Calculated properties

compound & space group & case & method & remark & result \\
\hline
SbSe2 & C2/m & started as C2 & r²SCAN+rVV10 & doubtful: it includes the strain energy of another functional's geometry & enthalpy of formation -0.2 eV per atom \\
monoclinic MgCd$_4$S$_3$Se$_2$ & #12 & - & r2SCAN & - & atomic volume 21 Å3/atom \\